First-principles data

With r²SCAN molecular dynamics, we obtain for the recoil ejection of TiO2 from the surface of bare TiN(100) + 5.6 O/nm² (TiO2 (bridging ligands included) given a 16.89 eV kick normal to and out of the surface, 2 Ti-N and 2 O-Ti bonds to the surface, Ti lying 1.04 Å below the top atom, 0.71 nm² lateral cell, 0 K, one MD run) a TiO2 center-of-mass kinetic energy along the surface normal at 92.36 fs of 2.16 eV and a TiO2 center-of-mass kinetic energy along the surface normal at 117.52 fs of 1.55 eV.